{"compound": "HFeSe2", "space_group": "Pnnm", "system": "-2% (001) biaxial strain", "method": "PET-OMat-S (machine-learned potential)", "cell volume per atom [Å^3/atom]": 13.7}
{"compound": "Ga2PAs", "space_group": "P3m1", "method": "DFT (LDA)", "polycrystalline transverse sound velocity [km s⁻¹]": 3.216, "Debye temperature from elastic constants [K]": 386.5}
{"compound": "SrCd2Sb2", "space_group": "P-3m1", "method": "optB88-vdW", "calculated E_gap [eV]": 0.00}
{"compound": "Rh3Ge", "space_group": "Pm-3m", "method": "DFT (LDA)", "ΔE_f [eV/atom]": -0.22}